We ran r²SCAN+rVV10 on I$_{4}$O$_{2}$Rb$_{2}$U in C2/m and found that its electric field gradient V$_{zz}$ at O is -0.32 ×10²¹ V/m², its asymmetry parameter η of the O EFG tensor is 0.34, its unsigned quadrupole coupling constant (QCC) of O is 0.196 MHz, its max. NQR freq. (O) is 0.058 MHz, its electric field gradient V$_{zz}$ at I is -15.9 ×10²¹ V/m² and its asymmetry parameter η of the I EFG tensor is 0.97. We ran DFT-r2SCAN on Ca$_{2}$H$_{7}$Rb$_{3}$ in I4/mmm and found that its electric field gradient V$_{zz}$ at Ca is -0.075 ×10²¹ V/m², its asymmetry parameter η of the Ca EFG tensor is 0.00, its unsigned quadrupole coupling constant (QCC) of Ca is 0.074 MHz and its max. NQR freq. (Ca) is 0.016 MHz. We ran r²SCAN+rVV10 on ScTe$_{8}$Zr$_{4}$ in R$\bar{3}$m and found that its electric field gradient V$_{zz}$ at Sc is 1.02 ×10²¹ V/m², its asymmetry parameter η of the Sc EFG tensor is 0.00, its unsigned quadrupole coupling constant (QCC) of Sc is 5.45 MHz and its max. NQR freq. (Sc) is 1.17 MHz. We ran r²SCAN+U on Cs2Mn(SO4)2·6H2O in P21/c and found that its electric field gradient V$_{zz}$ at Cs is -2.59 ×10²¹ V/m², its asymmetry parameter η of the Cs EFG tensor is 0.92, its unsigned quadrupole coupling constant (QCC) of Cs is 0.214 MHz, its max. NQR freq. (Cs) is 0.042 MHz, its electric field gradient V$_{zz}$ at Mn is -2.42 ×10²¹ V/m² and its asymmetry parameter η of the Mn EFG tensor is 0.70. We ran r²SCAN+rVV10 on BrCl$_{6}$RuTl in P1 and found that its electric field gradient V$_{zz}$ at Tl is 4.84 ×10²¹ V/m², its asymmetry parameter η of the Tl EFG tensor is 0.52, its electric field gradient V$_{zz}$ at Ru is 13.0 ×10²¹ V/m², its asymmetry parameter η of the Ru EFG tensor is 0.21, its unsigned quadrupole coupling constant (QCC) of Ru is 145 MHz and its max. NQR freq. (Ru) is 43.1 MHz. When BaSrZn2 in P4/mmm is calculated with DFT-r2SCAN, the electric field gradient V$_{zz}$ at Ba is -2.34 ×10²¹ V/m², the asymmetry parameter η of the Ba EFG tensor is 0.00, the unsigned quadrupole coupling constant (QCC) of Ba is 13.3 MHz, the max. NQR freq. (Ba) is 6.67 MHz, the electric field gradient V$_{zz}$ at Sr is 1.42 ×10²¹ V/m² and the asymmetry parameter η of the Sr EFG tensor is 0.00. When AgCl$_{6}$K$_{5}$ in C2/m is calculated with r²SCAN+rVV10, the electric field gradient V$_{zz}$ at Ag is -1.25 ×10²¹ V/m² and the asymmetry parameter η of the Ag EFG tensor is 0.13. We ran DFT-r2SCAN on Ba$_{3}$PdRh in P2$_{1}$/m and found that its electric field gradient V$_{zz}$ at Rh is 0.80 ×10²¹ V/m², its asymmetry parameter η of the Rh EFG tensor is 0.27, its electric field gradient V$_{zz}$ at Pd is -5.26 ×10²¹ V/m², its asymmetry parameter η of the Pd EFG tensor is 0.75, its unsigned quadrupole coupling constant (QCC) of Pd is 83.9 MHz and its max. NQR freq. (Pd) is 23.1 MHz. We ran DFT-r2SCAN on IrLaPdSn$_{2}$ in P2$_{1}$/m and found that its electric field gradient V$_{zz}$ at La is 6.16 ×10²¹ V/m², its asymmetry parameter η of the La EFG tensor is 0.11, its unsigned quadrupole coupling constant (QCC) of La is 30.7 MHz, its max. NQR freq. (La) is 6.56 MHz, its electric field gradient V$_{zz}$ at Pd is 6.86 ×10²¹ V/m² and its asymmetry parameter η of the Pd EFG tensor is 0.28. We ran DFT-r2SCAN on BaIn$_{2}$SrZn$_{2}$ in P$\bar{3}$m1 and found that its electric field gradient V$_{zz}$ at In is 14.9 ×10²¹ V/m², its asymmetry parameter η of the In EFG tensor is 0.00, its unsigned quadrupole coupling constant (QCC) of In is 278 MHz and its max. NQR freq. (In) is 46.3 MHz. We ran r²SCAN+rVV10 on YbBr2 in Pbca and found that its electric field gradient V$_{zz}$ at Yb is 3.72 ×10²¹ V/m² and its asymmetry parameter η of the Yb EFG tensor is 0.88. When Li3YNp2Se6 in C2/m is calculated with DFT-r2SCAN, the electric field gradient V$_{zz}$ at Y is 0.58 ×10²¹ V/m² and the asymmetry parameter η of the Y EFG tensor is 0.23. We ran DFT-r2SCAN on Al$_{2}$Au$_{3}$Cu$_{4}$ in P$\bar{1}$ and found that its electric field gradient V$_{zz}$ at Al is 0.61 ×10²¹ V/m², its asymmetry parameter η of the Al EFG tensor is 0.71, its unsigned quadrupole coupling constant (QCC) of Al is 2.14 MHz and its max. NQR freq. (Al) is 0.596 MHz. When CeN$_{4}$Sr$_{2}$Th in P2/m is calculated with DFT-r2SCAN, the electric field gradient V$_{zz}$ at Ce is 15.5 ×10²¹ V/m², the asymmetry parameter η of the Ce EFG tensor is 0.06, the electric field gradient V$_{zz}$ at Th is 39.1 ×10²¹ V/m², the asymmetry parameter η of the Th EFG tensor is 0.10, the unsigned quadrupole coupling constant (QCC) of Th is 2939 MHz and the max. NQR freq. (Th) is 880 MHz. We ran DFT-r2SCAN on LaRu2Al3 in Cmcm and found that its electric field gradient V$_{zz}$ at La is -13.0 ×10²¹ V/m², its asymmetry parameter η of the La EFG tensor is 0.53, its unsigned quadrupole coupling constant (QCC) of La is 64.5 MHz, its max. NQR freq. (La) is 13.4 MHz, its electric field gradient V$_{zz}$ at Ru is -13.3 ×10²¹ V/m² and its asymmetry parameter η of the Ru EFG tensor is 0.11. When H$_{7}$TaYb in P2$_{1}$/m is calculated with DFT-r2SCAN, the electric field gradient V$_{zz}$ at Ta is -26.6 ×10²¹ V/m², the asymmetry parameter η of the Ta EFG tensor is 0.06, the unsigned quadrupole coupling constant (QCC) of Ta is 2039 MHz and the max. NQR freq. (Ta) is 437 MHz. When CaFeO$_{8}$S$_{2}$ in C2/m is calculated with r²SCAN+U, the electric field gradient V$_{zz}$ at S is -2.07 ×10²¹ V/m², the asymmetry parameter η of the S EFG tensor is 0.14, the unsigned quadrupole coupling constant (QCC) of S is 3.48 MHz and the max. NQR freq. (S) is 1.75 MHz. We ran r²SCAN+U on LiV3O(PO4)3 in P21/m and found that its electric field gradient V$_{zz}$ at Li is -0.062 ×10²¹ V/m², its asymmetry parameter η of the Li EFG tensor is 0.09, its unsigned quadrupole coupling constant (QCC) of Li is 0.060 MHz and its max. NQR freq. (Li) is 0.030 MHz. When CaCu2In9 in I41/amd is calculated with DFT-r2SCAN, the electric field gradient V$_{zz}$ at Ca is 0.26 ×10²¹ V/m², the asymmetry parameter η of the Ca EFG tensor is 0.00, the unsigned quadrupole coupling constant (QCC) of Ca is 0.255 MHz, the max. NQR freq. (Ca) is 0.055 MHz, the electric field gradient V$_{zz}$ at Cu is -2.21 ×10²¹ V/m² and the asymmetry parameter η of the Cu EFG tensor is 0.85. When LaNi$_{2}$P$_{2}$Sr in P$\bar{3}$m1 is calculated with DFT-r2SCAN, the electric field gradient V$_{zz}$ at Sr is -5.02 ×10²¹ V/m², the asymmetry parameter η of the Sr EFG tensor is 0.00, the unsigned quadrupole coupling constant (QCC) of Sr is 37.0 MHz, the max. NQR freq. (Sr) is 6.17 MHz, the electric field gradient V$_{zz}$ at La is -7.19 ×10²¹ V/m² and the asymmetry parameter η of the La EFG tensor is 0.00. We ran DFT-r2SCAN on Ga$_{3}$Ge$_{2}$Sc$_{3}$Zn in P$\bar{6}$2m and found that its electric field gradient V$_{zz}$ at Ge is -8.72 ×10²¹ V/m², its asymmetry parameter η of the Ge EFG tensor is 0.00, its unsigned quadrupole coupling constant (QCC) of Ge is 41.3 MHz and its max. NQR freq. (Ge) is 6.89 MHz. When F$_{6}$NaRbTi in P312 is calculated with DFT-r2SCAN, the electric field gradient V$_{zz}$ at Rb is -2.29 ×10²¹ V/m², the asymmetry parameter η of the Rb EFG tensor is 0.00, the unsigned quadrupole coupling constant (QCC) of Rb is 7.40 MHz, the max. NQR freq. (Rb) is 3.70 MHz, the electric field gradient V$_{zz}$ at Na is 0.69 ×10²¹ V/m² and the asymmetry parameter η of the Na EFG tensor is 0.00. When KS$_{4}$TlW in P2$_{1}$/m is calculated with r²SCAN+rVV10, the electric field gradient V$_{zz}$ at W is 4.46 ×10²¹ V/m² and the asymmetry parameter η of the W EFG tensor is 0.22. When MgSe$_{4}$SnZn in I$\bar{4}$ is calculated with r²SCAN+rVV10, the electric field gradient V$_{zz}$ at Mg is 0.077 ×10²¹ V/m², the asymmetry parameter η of the Mg EFG tensor is 0.00, the unsigned quadrupole coupling constant (QCC) of Mg is 0.371 MHz, the max. NQR freq. (Mg) is 0.111 MHz, the electric field gradient V$_{zz}$ at Zn is 0.64 ×10²¹ V/m² and the asymmetry parameter η of the Zn EFG tensor is 0.00. We ran DFT-r2SCAN on GaMg$_{4}$Pd$_{5}$ in P4/mmm and found that its electric field gradient V$_{zz}$ at Ga is -1.52 ×10²¹ V/m², its asymmetry parameter η of the Ga EFG tensor is 0.00, its unsigned quadrupole coupling constant (QCC) of Ga is 6.30 MHz and its max. NQR freq. (Ga) is 3.15 MHz. We ran DFT-r2SCAN on Au$_{2}$Pd$_{3}$Sc$_{2}$ in C2/m and found that its electric field gradient V$_{zz}$ at Sc is 0.86 ×10²¹ V/m², its asymmetry parameter η of the Sc EFG tensor is 0.47, its unsigned quadrupole coupling constant (QCC) of Sc is 4.60 MHz and its max. NQR freq. (Sc) is 0.962 MHz. We ran r²SCAN+rVV10 on Y8GaGe3Te4 in R-3m and found that its electric field gradient V$_{zz}$ at Ga is -4.77 ×10²¹ V/m², its asymmetry parameter η of the Ga EFG tensor is 0.00, its unsigned quadrupole coupling constant (QCC) of Ga is 19.7 MHz, its max. NQR freq. (Ga) is 9.85 MHz, its electric field gradient V$_{zz}$ at Ge is 2.73 ×10²¹ V/m² and its asymmetry parameter η of the Ge EFG tensor is 0.52. When BiF$_{2}$Sr$_{2}$ in I4/mmm is calculated with DFT-r2SCAN, the electric field gradient V$_{zz}$ at Sr is -0.44 ×10²¹ V/m², the asymmetry parameter η of the Sr EFG tensor is 0.00, the unsigned quadrupole coupling constant (QCC) of Sr is 3.27 MHz, the max. NQR freq. (Sr) is 0.545 MHz, the electric field gradient V$_{zz}$ at Bi is -75.7 ×10²¹ V/m² and the asymmetry parameter η of the Bi EFG tensor is 0.00. When Rb$_{2}$Fe(SO$_{4}$)$_{2}$·6H$_{2}$O in P2$_{1}$/c is calculated with r²SCAN+U, the electric field gradient V$_{zz}$ at Rb is -1.55 ×10²¹ V/m², the asymmetry parameter η of the Rb EFG tensor is 0.89, the unsigned quadrupole coupling constant (QCC) of Rb is 5.01 MHz, the max. NQR freq. (Rb) is 2.82 MHz, the electric field gradient V$_{zz}$ at Fe is 17.4 ×10²¹ V/m² and the asymmetry parameter η of the Fe EFG tensor is 0.25. When Sr6MgIn in I4/mmm is calculated with DFT-r2SCAN, the electric field gradient V$_{zz}$ at Mg is -0.44 ×10²¹ V/m², the asymmetry parameter η of the Mg EFG tensor is 0.00, the unsigned quadrupole coupling constant (QCC) of Mg is 2.11 MHz, the max. NQR freq. (Mg) is 0.633 MHz, the electric field gradient V$_{zz}$ at In is 2.27 ×10²¹ V/m² and the asymmetry parameter η of the In EFG tensor is 0.00. We ran DFT-r2SCAN on AlF$_{6}$Rh in R$\bar{3}$ and found that its electric field gradient V$_{zz}$ at Al is -0.172 ×10²¹ V/m², its asymmetry parameter η of the Al EFG tensor is 0.00, its unsigned quadrupole coupling constant (QCC) of Al is 0.610 MHz, its max. NQR freq. (Al) is 0.183 MHz, its electric field gradient V$_{zz}$ at Rh is 0.035 ×10²¹ V/m² and its asymmetry parameter η of the Rh EFG tensor is 0.00. When InPt$_{2}$Y$_{5}$ in I4/mcm is calculated with DFT-r2SCAN, the electric field gradient V$_{zz}$ at In is -4.93 ×10²¹ V/m², the asymmetry parameter η of the In EFG tensor is 0.00, the unsigned quadrupole coupling constant (QCC) of In is 92.0 MHz and the max. NQR freq. (In) is 15.3 MHz.